Relaxed structures from a DFT study of interstitial O near the interface of Hf0.5Zr0.5O2/SiO2 on Si(001)

They can include metastable forms and reference structures, such as a clean host or a free molecule. Learned potentials proposed many of the starting structures, and made any amorphous part.

A periodic cell (H4Hf17O131Si122Zr16, charge -2), relaxed in r2SCAN:
290
Lattice="10.8885 0 0 0 10.8885 0 1.0861 -0.355 38.0228" pbc="T T T"
O 2.853 2.745 0.173
O 8.314 8.133 0.209
Si 9.467 9.28 0.245
Si 4.037 3.867 0.288
Si 1.593 1.742 0.429
Si 2.01 7.06 0.369
Si 4.107 9.407 0.429
Si 7.203 6.981 0.491
Si 7.513 1.809 0.568
Si 9.185 3.593 0.61
Si 0.245 8.161 1.537
Si 2.83 0.068 1.629
Si 8.494 0.033 1.712
Si 5.679 2.796 1.658
Si 3.033 5.48 1.723
Si 5.638 8.208 1.748
Si 8.31 5.4 1.803
Si 0.102 2.779 1.864
Si 4.275 1.397 2.988
Si 9.786 6.814 3.002
Si 1.527 9.544 3.006
Si 7.039 9.591 3.05
Si 1.563 4.177 3.077
Si 4.342 6.822 3.137
Si 9.782 1.31 3.204
Si 6.927 4.121 3.168
Si 5.633 0.044 4.394
Si 2.929 2.759 4.388
Si 0.215 5.51 4.449
Si 2.911 8.207 4.398
Si 8.405 8.186 4.378
Si 0.256 -0.035 4.505
Si 8.347 2.724 4.454
Si 5.644 5.486 4.546
Si 1.605 1.393 5.802
Si 6.977 1.383 5.799
Si 4.248 4.102 5.819
Si 9.732 4.113 5.788
Si 1.565 6.865 5.798
Si 7.057 6.858 5.818
Si 9.732 9.518 5.812
Si 4.284 9.564 5.777
Si 8.358 0.019 7.134
Si 0.211 2.75 7.149
Si 2.95 0.04 7.177
Si 5.631 2.751 7.16
Si 2.905 5.492 7.155
Si 8.39 5.472 7.181
Si 5.66 8.214 7.155
Si 11.09 8.179 7.183
Si 9.711 1.387 8.498
Si 1.553 4.139 8.518
Si 6.995 4.106 8.52
Si 4.291 6.831 8.512
Si 1.565 9.552 8.519
Si 7.022 9.572 8.529
Si 4.306 1.404 8.551
Si 9.738 6.831 8.563
Si 11.051 0.005 9.852
Si 5.69 0.053 9.899
Si 8.342 2.733 9.881
Si 2.944 2.81 9.868
Si 5.645 5.471 9.887
Si 11.085 5.463 9.918
Si 2.947 8.203 9.878
Si 8.36 8.203 9.907
Si 1.543 1.41 11.108
Si 9.666 4.109 11.242
Si 1.579 6.845 11.242
Si 4.348 9.558 11.225
Si 7.022 1.391 11.324
Si 4.314 4.131 11.303
Si 6.983 6.84 11.256
Si 9.697 9.57 11.296
Si 2.958 0.111 12.424
Si 11.033 2.671 12.484
Si 2.96 5.542 12.634
Si 8.312 5.482 12.629
Si 11.104 8.203 12.602
Si 8.329 -0.002 12.738
Si 5.678 2.769 12.702
Si 5.675 8.208 12.666
Si 1.522 4.064 13.732
Si 1.653 9.645 13.77
Si 4.276 1.333 13.95
Si 9.742 1.374 14.009
Si 9.727 6.848 13.956
Si 6.988 4.155 14.111
Si 4.242 6.95 14.083
Si 6.998 9.513 14.19
Si 2.624 2.539 15.087
Si 10.935 5.215 15.094
Si 0.535 0.214 15.199
Si 3.27 8.811 15.242
Si 8.674 2.997 15.328
Si 5.091 10.435 15.276
Si 5.817 5.811 15.395
Si 8.247 7.882 15.501
O 1.563 1.413 15.619
O 9.84 4.124 15.665
O 7.06 6.803 15.757
H 0.865 5.855 16.146
O 3.079 3.353 16.407
O 8.094 2.252 16.603
O 11.194 10.257 16.581
H 5.366 -0.012 16.67
O 2.485 8.675 16.697
O 5.082 5.578 16.824
O 8.914 8.124 16.976
Si 1.275 9.369 17.563
O 6.273 3.464 17.65
O 10.014 5.906 17.915
Si 2.577 3.406 17.958
O 1.061 3.995 18.022
Si 5.282 4.637 18.138
Si 7.694 2.731 18.233
Si 9.79 7.484 18.213
O 11.234 8.226 18.213
O 9.286 3.395 18.347
O 2.67 1.911 18.549
O 3.766 4.27 18.649
Si 10.459 4.46 18.565
O 7.362 1.175 18.686
O 1.958 10.278 18.705
O 5.996 5.376 19.401
Si 2.077 0.785 19.535
O 9.044 7.679 19.652
O 0.597 1.306 19.934
O 7.399 3.256 19.855
O 6.718 9.887 19.859
Si 7.521 0.412 20.09
O 10.674 4.768 20.136
O 9.146 0.279 20.293
Si 6.642 4.445 20.59
O 2.966 0.602 20.863
Si 10.347 1.036 21.025
Si 9.311 8.056 21.225
O 10.581 8.967 21.347
Hf 6.078 8.88 21.401
O 6.347 6.961 21.493
O 7.078 0.956 21.569
O 5.41 3.949 21.551
O 7.824 4.943 21.595
O 3.477 5.748 21.737
Zr 9.838 4.498 21.843
O 10.02 2.434 21.863
O 4.167 8.312 22.054
O 8.031 8.731 22.061
O 2.929 3.152 22.218
O 9.53 6.708 22.184
O 1.623 7.605 22.193
O 10.906 0.256 22.342
Si 4.036 4.323 22.275
Si 3.108 7.152 22.438
O 5.181 10.447 22.632
Hf 3.246 1 22.777
O 11.393 4.815 23.117
Zr 7.518 6.56 23.061
Zr 0.708 9.192 23.069
O 2.523 9.993 23.322
Hf 6.598 0.854 23.504
O 4.952 2.003 23.63
O 1.62 1.788 23.693
Hf 10.456 1.529 23.933
O 3.918 4.556 23.939
O 8.423 1.933 23.983
O 8.968 4.727 23.971
O 6.51 5.003 23.953
O 3.354 7.155 24.124
O 5.887 7.608 24.104
Zr 4.452 9.176 24.144
Hf 1.898 3.797 24.175
Zr 10.403 6.043 24.696
O 11.472 7.85 24.685
O 8.661 7.352 24.774
O 6.331 10.147 24.828
O 10.655 10.638 24.784
O 3.757 0.327 25.108
Zr 7.582 3.598 25.055
Hf 5.091 5.956 25.062
O 11.037 3.043 25.264
O 1.375 5.467 25.47
O 6.619 1.667 25.575
Zr 4.581 2.243 25.743
O 2.716 3.001 25.937
Hf 2.136 7.293 26.023
O 5.631 4.025 26.063
O 3.7 8.753 26.071
O 6.666 6.315 26.453
O 8.646 9.718 26.544
O 3.757 6.023 26.573
O 9.795 6.001 26.622
Zr 6.869 -0.23 26.73
Hf 8.315 7.548 26.734
Hf 10.547 10.423 26.801
O 1.472 0.78 26.934
O 1.278 9.116 26.915
Zr 3.056 10.476 26.928
O 8.025 3.741 26.987
O 9.942 1.458 27.098
Hf 0.938 2.721 27.152
O 4.729 0.91 27.402
O 6.467 8.863 27.601
Zr 6.504 4.908 27.967
O 1.854 6.84 28.087
O 9.978 7.92 28.07
O 7.302 1.11 28.236
O 10.412 3.91 28.249
Hf 8.895 2.493 28.441
O 2.246 3.75 28.376
Zr 3.358 5.472 28.538
O 4.893 3.671 28.581
O 8.056 6.132 28.625
Hf 9.982 5.868 28.761
O 5.2 6.421 28.94
O 2.803 9.672 28.929
O 10.616 10.33 28.929
Zr 0.829 8.507 29.019
Zr 5.61 1.843 29.253
Hf 5.77 8.354 29.424
O 0.909 1.861 29.46
O 7.298 3.425 29.483
O 5.398 10.484 29.759
O 3.717 1.483 29.969
O 11.053 6.938 30.2
Hf 2.361 2.957 30.257
O 9.249 1.848 30.356
O 7.379 8.226 30.432
O 2.862 5.104 30.451
Hf 3.577 10.346 30.585
Zr 10.886 0.477 30.652
O 9.555 4.63 30.821
O 4.42 8.469 30.979
O 0.951 9.353 30.965
O 5.855 2.469 31.345
Zr 7.928 3.224 31.467
O 1.979 0.842 31.708
O 1.063 3.656 31.748
Si 10.588 4.482 32.035
Si 7.713 8.418 31.995
O 3.52 3.369 32.139
O 7.089 4.938 32.162
Hf 11.167 7.851 32.18
O 2.398 7.211 32.343
O 9.175 7.865 32.276
O 9.895 0.091 32.4
O 7.466 9.962 32.4
Zr 2.518 5.17 32.533
Si 4.841 2.591 32.605
O 11.227 5.804 32.701
O 7.822 1.711 32.761
O 6.519 7.6 32.836
O 3.239 9.835 32.809
Si 8.417 0.242 33.023
O 4.748 5.949 33.045
Hf 4.073 7.953 33.007
Si 2.768 0.469 33.092
O 4.271 1.131 33.051
O 9.789 3.587 33.174
Si 6.394 5.951 33.17
O 5.439 3.331 33.942
O 11.21 8.702 33.999
O 1.938 0.774 34.419
O 2.438 5.211 34.519
O 7.201 5.846 34.594
O 8.256 0.057 34.654
Si 9.996 3.44 34.818
O 3.433 7.634 34.899
O 11.518 2.884 35.187
O 9.274 7.467 35.34
O 8.808 2.509 35.368
O 9.645 4.91 35.392
Si 10.773 8.142 35.429
Si 1.964 1.954 35.534
O 3.49 2.55 35.45
Si 5.116 2.81 35.46
Si 2.462 6.478 35.517
Si 7.817 1.249 35.646
O 6.206 1.589 35.628
Si 8.497 6.064 35.554
O 11.844 7.001 35.845
O 5.442 3.819 36.711
O 10.808 9.237 36.675
O 1.871 1.27 37.01
O 2.895 5.91 36.991
O 7.871 6.01 37.062
O 8.153 0.792 37.158
H 5.843 9.629 37.245
H 10.77 3.669 37.312
O 4.11 7.919 37.978

A periodic cell (H4Hf17O131Si122Zr16, charge -2), relaxed in r2SCAN:
290
Lattice="10.8885 0 0 0 10.8885 0 1.0861 -0.355 38.0228" pbc="T T T"
O 2.87 2.741 0.184
O 8.328 8.128 0.234
Si 4.047 3.87 0.29
Si 9.476 9.28 0.259
Si 1.605 1.741 0.424
Si 2.017 7.05 0.372
Si 4.12 9.395 0.414
Si 7.216 6.977 0.503
Si 7.525 1.807 0.563
Si 9.2 3.588 0.603
Si 0.257 8.155 1.535
Si 2.843 0.059 1.611
Si 8.501 0.032 1.712
Si 5.692 2.793 1.651
Si 3.042 5.473 1.725
Si 5.647 8.203 1.744
Si 8.326 5.39 1.8
Si 0.114 2.772 1.859
Si 4.288 1.385 2.97
Si 9.802 6.802 2.993
Si 1.544 9.535 2.99
Si 7.049 9.583 3.042
Si 1.575 4.165 3.071
Si 4.355 6.813 3.128
Si 9.796 1.302 3.194
Si 6.942 4.11 3.158
Si 5.641 0.032 4.379
Si 2.942 2.741 4.371
Si 8.36 2.711 4.438
Si 0.227 5.496 4.438
Si 2.922 8.196 4.381
Si 8.416 8.172 4.362
Si 5.657 5.473 4.529
Si 0.271 10.84 4.484
Si 1.617 1.373 5.78
Si 6.992 1.367 5.776
Si 4.263 4.085 5.795
Si 9.744 4.096 5.769
Si 7.069 6.84 5.797
Si 1.58 6.852 5.777
Si 4.295 9.546 5.756
Si 9.748 9.503 5.787
Si 8.373 0 7.104
Si 0.222 2.728 7.122
Si 5.648 2.733 7.131
Si 2.92 5.475 7.125
Si 5.669 8.191 7.128
Si 2.958 0.017 7.152
Si 8.4 5.451 7.155
Si 0.214 8.163 7.156
Si 4.322 1.379 8.509
Si 9.723 1.364 8.47
Si 1.569 4.117 8.476
Si 7.009 4.084 8.494
Si 4.303 6.807 8.486
Si 9.751 6.81 8.525
Si 1.577 9.529 8.496
Si 7.037 9.547 8.487
Si 5.701 0.021 9.848
Si 11.061 -0.018 9.823
Si 2.964 2.787 9.817
Si 8.354 2.707 9.852
Si 5.656 5.444 9.859
Si 11.101 5.44 9.867
Si 2.955 8.173 9.852
Si 8.37 8.176 9.862
Si 1.572 1.389 11.054
Si 9.693 4.091 11.191
Si 1.584 6.805 11.207
Si 6.998 6.817 11.216
Si 4.368 9.53 11.18
Si 7.02 1.353 11.276
Si 4.321 4.096 11.264
Si 9.701 9.536 11.252
Si 2.985 0.09 12.367
Si 11.079 2.667 12.421
Si 2.963 5.495 12.597
Si 8.344 5.465 12.574
Si 5.685 8.177 12.625
Si 11.103 8.165 12.553
Si 8.316 -0.046 12.682
Si 5.672 2.717 12.656
Si 1.546 4.027 13.737
Si 1.675 9.608 13.677
Si 4.268 1.295 13.932
Si 9.777 1.336 13.877
Si 9.732 6.829 13.934
Si 7.008 4.117 14.014
Si 4.249 6.904 14.025
Si 6.992 9.477 14.161
Si 0.522 0.154 15.086
Si 2.61 2.471 15.103
Si 10.953 5.203 15.069
Si 8.737 2.975 15.161
Si 3.245 8.748 15.179
Si 5.07 10.378 15.244
Si 5.826 5.741 15.309
Si 8.224 7.841 15.477
O 1.534 1.336 15.589
O 9.85 4.098 15.619
O 7.038 6.752 15.711
H 0.849 5.837 16.148
O 3.071 3.228 16.448
O 11.085 10.127 16.397
O 8.212 2.185 16.466
H 5.341 -0.075 16.642
O 2.394 8.571 16.587
O 5.085 5.387 16.703
O 8.845 8.075 16.966
Si 1.186 9.311 17.427
O 6.566 3.613 17.811
Si 7.913 2.71 17.988
Si 2.598 3.358 18.009
O 1.104 4.039 18.025
O 10.005 5.904 17.953
Si 5.356 4.636 18.122
Si 9.728 7.481 18.222
O 11.167 8.22 18.174
O 9.295 3.462 18.439
O 1.871 10.306 18.461
O 3.881 4.16 18.628
Si 10.531 4.511 18.637
O 2.559 1.908 18.67
O 7.516 1.486 18.875
O 5.976 5.607 19.252
Si 1.909 0.672 19.494
O 8.968 7.701 19.643
O 11.31 1.133 19.898
O 6.62 9.984 20.008
O 10.805 4.787 20.19
Si 7.192 0.668 20.277
O 5.531 1.329 20.313
O 8.913 0.255 20.355
O 2.797 0.27 20.76
Si 6.523 5.285 20.754
O 7.97 4.623 20.945
Si 10.162 0.961 21.029
Si 9.262 8.047 21.23
Hf 6.07 8.817 21.416
O 10.535 8.927 21.385
O 5.488 4.309 21.508
O 6.522 6.749 21.452
O 3.312 3.016 21.604
Hf 4.257 1.24 21.678
O 3.306 5.749 21.687
O 9.974 2.441 21.819
Zr 9.811 4.499 21.834
O 7.341 1.103 21.883
O 4.181 8.228 21.936
Si 4.001 4.352 22.109
O 9.386 6.65 22.12
O 7.972 8.662 22.12
O 1.566 7.632 22.205
O 10.77 0.232 22.369
Si 3.049 7.173 22.419
O 5.386 10.378 22.606
Zr 0.736 9.264 23.109
O 11.333 4.875 23.219
Zr 7.624 6.695 23.383
O 1.531 2.17 23.478
O 2.571 9.8 23.487
O 5.169 1.949 23.576
Hf 6.821 0.793 23.709
O 3.835 4.422 23.786
Hf 10.574 1.625 23.886
O 6.491 5.048 23.86
O 8.881 4.922 23.974
O 5.879 7.622 24.029
O 8.521 2.063 24.144
O 3.363 7.115 24.1
Zr 4.371 9.286 24.171
Hf 1.835 3.872 24.342
O 11.48 7.875 24.727
O 10.771 -0.142 24.83
Zr 10.44 6.085 24.799
O 8.737 7.523 24.862
Hf 5.034 5.923 24.979
O 6.348 10.1 24.965
Zr 7.55 3.647 25.069
O 3.833 0.275 25.227
O 11.022 3.114 25.412
Zr 4.551 2.185 25.586
O 1.345 5.533 25.628
O 6.646 1.665 25.67
O 2.737 2.983 25.999
O 5.596 4.023 25.967
Hf 2.165 7.364 26.061
O 3.749 8.745 26.134
O 6.68 6.322 26.354
O 3.776 6.007 26.555
O 8.653 9.803 26.619
O 9.734 6.024 26.685
Hf 8.294 7.634 26.85
Hf 10.571 10.486 26.813
Zr 6.824 -0.212 26.851
O 1.508 0.8 27.007
O 7.997 3.782 27.002
O 1.286 9.143 26.958
Zr 3.083 10.492 26.999
O 9.974 1.491 27.209
Hf 0.939 2.729 27.246
O 4.753 0.956 27.45
O 6.555 8.805 27.67
Zr 6.478 4.964 27.915
O 1.912 6.913 28.127
O 9.959 7.941 28.129
O 7.312 1.145 28.32
O 10.395 3.959 28.323
O 2.238 3.792 28.435
Hf 8.877 2.548 28.472
Zr 3.357 5.504 28.549
O 4.892 3.738 28.556
O 7.992 6.206 28.628
Hf 9.927 5.894 28.82
O 5.191 6.452 28.933
O 2.785 9.692 29.001
O 10.628 10.353 28.963
Zr 11.716 8.538 29.06
Zr 5.592 1.929 29.221
O 0.92 1.89 29.496
O 7.278 3.497 29.496
Hf 5.792 8.341 29.48
O 5.407 10.45 29.727
O 3.741 1.509 30.007
O 11.052 6.952 30.232
Hf 2.372 2.979 30.298
O 9.25 1.912 30.39
O 2.918 5.124 30.487
O 7.391 8.198 30.502
Hf 3.624 10.364 30.614
Zr 10.882 0.506 30.672
O 9.519 4.696 30.857
O 4.441 8.477 31.032
O 0.914 9.376 31.009
O 5.835 2.528 31.351
Zr 7.9 3.26 31.477
O 1.982 0.867 31.727
O 1.045 3.706 31.742
Si 10.569 4.52 32.053
Si 7.707 8.436 32.059
O 3.487 3.377 32.201
O 7.083 4.979 32.19
Hf 11.156 7.874 32.212
O 9.876 0.127 32.415
O 2.389 7.24 32.375
O 9.167 7.891 32.357
O 7.447 9.989 32.415
Zr 2.501 5.199 32.543
Si 4.834 2.616 32.62
O 11.215 5.828 32.74
O 7.791 1.742 32.777
O 3.244 9.856 32.836
O 6.511 7.632 32.91
Si 8.398 0.276 33.027
Hf 4.066 7.972 33.045
Si 2.775 0.491 33.104
O 4.285 1.145 33.062
O 4.74 5.971 33.082
O 9.785 3.604 33.188
Si 6.384 5.976 33.208
O 5.443 3.351 33.957
O 11.223 8.721 34.035
O 1.946 0.793 34.432
O 2.428 5.22 34.535
O 7.198 5.851 34.629
O 8.247 0.076 34.66
Si 9.997 3.455 34.826
O 3.423 7.646 34.941
O 11.519 2.9 35.199
O 8.812 2.525 35.39
O 9.652 4.922 35.411
O 9.275 7.48 35.371
Si 1.967 1.974 35.539
O 3.493 2.571 35.47
Si 5.118 2.83 35.469
Si 2.453 6.48 35.535
Si 10.776 8.151 35.452
Si 8.501 6.072 35.571
Si 7.815 1.266 35.652
O 6.205 1.609 35.652
O 11.838 7.007 35.883
O 5.445 3.84 36.722
O 10.809 9.251 36.697
O 1.874 1.283 37.015
O 2.888 5.894 37.006
O 7.878 6.007 37.082
O 8.156 0.79 37.16
H 5.856 9.608 37.228
H 10.79 3.672 37.312
O 4.122 7.903 37.982

A periodic cell (H4Hf17O131Si122Zr16, charge -2), relaxed in r2SCAN:
290
Lattice="10.8885 0 0 0 10.8885 0 1.0861 -0.355 38.0228" pbc="T T T"
O 2.894 2.729 0.173
O 8.36 8.112 0.218
Si 9.497 9.276 0.249
Si 4.067 3.864 0.289
Si 1.628 1.734 0.433
Si 2.046 7.057 0.369
Si 4.156 9.391 0.428
Si 7.237 6.974 0.505
Si 7.546 1.803 0.566
Si 9.229 3.582 0.611
Si 0.289 8.163 1.536
Si 2.877 0.056 1.623
Si 8.532 0.028 1.714
Si 5.721 2.796 1.658
Si 3.071 5.474 1.723
Si 8.357 5.389 1.803
Si 5.683 8.203 1.762
Si 0.146 2.772 1.872
Si 4.328 1.383 2.982
Si 9.841 6.802 2.997
Si 1.582 9.532 3.006
Si 1.615 4.164 3.082
Si 4.392 6.806 3.139
Si 7.092 9.58 3.058
Si 9.832 1.295 3.205
Si 6.981 4.107 3.17
Si 5.689 0.036 4.395
Si 2.989 2.744 4.387
Si 0.272 5.501 4.448
Si 2.968 8.194 4.4
Si 8.466 8.173 4.378
Si 8.405 2.71 4.456
Si 5.703 5.473 4.546
Si 0.315 10.841 4.504
Si 1.671 1.375 5.801
Si 7.043 1.365 5.802
Si 4.317 4.081 5.818
Si 9.798 4.098 5.786
Si 1.631 6.847 5.8
Si 7.124 6.84 5.816
Si 4.349 9.547 5.776
Si 9.801 9.499 5.811
Si 8.431 -0.001 7.132
Si 0.283 2.736 7.145
Si 3.021 0.023 7.176
Si 5.704 2.734 7.163
Si 2.978 5.472 7.151
Si 8.463 5.456 7.18
Si 0.273 8.162 7.185
Si 5.732 8.197 7.152
Si 9.79 1.367 8.49
Si 1.635 4.115 8.514
Si 7.079 4.083 8.521
Si 4.372 6.806 8.506
Si 1.645 9.53 8.519
Si 7.103 9.545 8.527
Si 4.385 1.379 8.552
Si 9.816 6.809 8.564
Si 11.134 -0.012 9.845
Si 5.776 0.027 9.895
Si 8.433 2.71 9.88
Si 3.027 2.786 9.868
Si 0.286 5.441 9.913
Si 5.732 5.45 9.883
Si 3.034 8.177 9.872
Si 8.443 8.178 9.912
Si 1.631 1.381 11.108
Si 9.773 4.079 11.238
Si 1.671 6.821 11.238
Si 4.444 9.523 11.218
Si 7.115 1.359 11.318
Si 4.408 4.106 11.295
Si 7.077 6.803 11.264
Si 9.786 9.555 11.289
Si 3.052 0.073 12.409
Si 11.135 2.644 12.495
Si 8.424 5.442 12.626
Si 3.061 5.517 12.627
Si 11.201 8.194 12.585
Si 8.426 -0.023 12.744
Si 5.775 2.738 12.687
Si 5.775 8.179 12.671
Si 1.645 4.03 13.734
Si 1.759 9.613 13.771
Si 4.376 1.29 13.923
Si 9.838 6.836 13.932
Si 9.843 1.347 14.023
Si 7.124 4.081 14.095
Si 4.349 6.91 14.085
Si 7.109 9.479 14.199
Si 2.751 2.499 15.085
Si 11.058 5.214 15.055
Si 0.644 0.192 15.194
Si 3.374 8.774 15.245
Si 5.964 5.743 15.328
Si 5.192 10.401 15.263
Si 8.811 2.959 15.387
Si 8.368 7.837 15.508
O 1.672 1.391 15.616
O 9.922 4.159 15.577
O 7.164 6.77 15.744
H 0.99 5.841 16.113
O 3.287 3.265 16.4
O 11.299 10.239 16.578
H 5.452 -0.027 16.655
O 8.347 2.251 16.729
O 5.259 5.374 16.738
O 2.589 8.658 16.706
O 9.037 8.04 16.994
Si 1.385 9.371 17.568
O 10.292 5.896 17.938
Si 2.907 3.368 17.978
O 7.002 3.857 17.955
O 9.945 3.308 18.133
Si 5.647 4.657 18.14
O 1.558 4.248 18.151
Si 9.947 7.442 18.23
O 11.339 8.267 18.269
Si 8.293 2.875 18.41
O 2.722 1.889 18.568
O 4.261 3.961 18.635
Si 10.888 4.513 18.619
O 2.068 10.274 18.711
O 7.508 1.474 18.895
O 5.96 5.741 19.313
Si 2.104 0.781 19.548
O 9.178 7.588 19.668
O 0.585 1.244 19.896
O 8.528 3.443 20.021
O 6.625 10.129 20.004
Si 7.521 0.611 20.241
O 10.907 4.809 20.204
O 9.111 0.284 20.496
O 2.964 0.615 20.896
Si 6.118 5.425 20.879
Si 10.399 1.034 21.071
Si 9.239 7.909 21.268
Hf 5.863 8.889 21.315
O 5.156 4.223 21.416
Zr 9.497 4.347 21.478
O 7.587 5.222 21.506
O 5.8 6.819 21.607
O 7.033 1.241 21.657
O 3.14 5.82 21.702
O 10.219 9.065 21.655
O 7.747 8.354 21.874
O 10.069 2.386 21.966
O 3.954 8.413 21.957
O 2.76 3.177 22.176
Si 3.774 4.416 22.218
O 9.508 6.604 22.238
O 1.427 7.727 22.187
O 11.114 0.322 22.35
Si 2.911 7.255 22.405
O 5.346 10.328 22.613
Hf 3.074 1.072 22.817
O 11.176 4.681 23.134
Zr 7.468 6.559 23.212
Zr 11.491 9.288 23.167
O 2.502 10.026 23.372
Hf 6.518 0.913 23.544
O 4.814 1.988 23.604
O 1.567 1.843 23.831
Hf 10.387 1.621 23.945
O 3.748 4.632 23.879
O 6.323 4.999 23.904
O 8.344 1.986 24.038
O 8.737 4.829 23.975
O 3.234 7.234 24.078
O 5.785 7.629 24.115
Hf 1.749 3.869 24.181
Zr 4.369 9.213 24.162
Zr 10.34 6.046 24.532
O 8.588 7.434 24.72
O 11.362 7.9 24.722
O 10.545 -0.198 24.777
O 6.22 10.186 24.89
Hf 4.948 5.972 25.035
O 3.693 0.344 25.142
Zr 7.454 3.651 25.067
O 10.919 3.067 25.33
O 1.277 5.521 25.403
O 6.497 1.714 25.578
Zr 4.459 2.261 25.771
O 2.625 3.06 25.979
Hf 2.019 7.33 26.026
O 5.504 4.065 26.053
O 3.62 8.761 26.076
O 6.607 6.316 26.394
O 9.719 6.043 26.538
O 8.566 9.743 26.533
O 3.641 6.055 26.561
Hf 8.26 7.562 26.705
Zr 6.79 -0.214 26.758
Hf 10.464 10.437 26.804
O 1.403 0.786 26.933
O 1.214 9.145 26.93
O 7.923 3.765 26.994
Zr 2.985 10.484 26.953
O 9.87 1.457 27.146
Hf 0.871 2.725 27.182
O 4.635 0.946 27.43
O 6.406 8.873 27.61
Zr 6.429 4.949 27.955
O 9.918 7.964 28.025
O 1.723 6.827 28.076
O 7.22 1.153 28.242
O 10.337 3.938 28.237
Hf 8.815 2.531 28.445
O 2.166 3.784 28.404
Zr 3.275 5.496 28.536
O 4.819 3.703 28.581
O 8.007 6.17 28.576
Hf 9.943 5.91 28.679
O 5.13 6.45 28.916
O 2.74 9.671 28.946
O 10.549 10.346 28.939
Zr 11.645 8.537 29.028
Zr 5.543 1.886 29.261
Hf 5.721 8.371 29.435
O 0.861 1.88 29.466
O 7.227 3.47 29.493
O 5.34 10.491 29.755
O 3.662 1.498 29.989
O 10.958 6.97 30.183
O 9.186 1.864 30.35
Hf 2.312 2.979 30.272
O 7.327 8.228 30.449
O 2.82 5.136 30.459
Hf 3.527 10.357 30.595
Zr 10.826 0.501 30.655
O 9.497 4.626 30.841
O 4.372 8.481 30.989
O 0.892 9.372 30.972
O 5.805 2.487 31.35
Zr 7.877 3.253 31.472
O 1.924 0.859 31.721
O 1.021 3.674 31.756
Si 10.54 4.492 32.044
Si 7.662 8.441 32.01
O 3.479 3.395 32.15
O 7.044 4.963 32.18
Hf 11.112 7.865 32.182
O 2.352 7.23 32.349
O 9.124 7.895 32.301
O 9.844 0.113 32.402
O 7.412 9.989 32.397
Zr 2.47 5.191 32.541
Si 4.796 2.609 32.614
O 11.181 5.821 32.695
O 7.777 1.738 32.77
O 3.195 9.853 32.811
O 6.473 7.626 32.861
Si 8.367 0.267 33.023
Hf 4.028 7.969 33.017
Si 2.722 0.486 33.099
O 4.224 1.15 33.054
O 4.709 5.969 33.067
O 9.767 3.593 33.196
Si 6.355 5.975 33.194
O 5.413 3.338 33.948
O 11.186 8.703 34.004
O 1.91 0.785 34.437
O 2.399 5.225 34.525
O 7.175 5.866 34.612
O 8.222 0.069 34.654
Si 9.979 3.449 34.835
O 3.394 7.652 34.91
O 11.501 2.893 35.209
O 8.794 2.515 35.388
O 9.625 4.919 35.407
O 9.253 7.479 35.353
Si 10.754 8.149 35.437
O 3.474 2.566 35.462
Si 5.102 2.82 35.468
Si 2.434 6.488 35.528
O 6.19 1.597 35.644
Si 1.951 1.964 35.552
Si 8.478 6.074 35.567
Si 7.801 1.255 35.66
O 11.817 7.005 35.864
O 5.445 3.833 36.711
O 10.806 9.25 36.678
O 1.882 1.273 37.026
O 2.892 5.917 36.993
O 7.867 6.017 37.081
O 8.154 0.787 37.165
H 5.896 9.608 37.245
H 10.819 3.666 37.32
O 4.166 7.897 37.975
